| Crystal | System | experimental value | Theory | DOS near E_F (about ±0.2 eV) [states/eV per atom] | ⟨v_F⟩ [10⁵ m/s] | VRH shear modulus G [GPa] | Young's modulus (Voigt–Reuss–Hill average) [GPa] | c11 [GPa] | c12 [GPa] |
|---|---|---|---|---|---|---|---|---|---|
| alpha-molybdenum diboride | on the lattice of NbB2 | unstrained MoB2 (phase not stated): Young's modulus 569 GPa | PBEsol | 0.520 | 6.220 | 135.2 | 344.9 | 494.6 | 104.1 |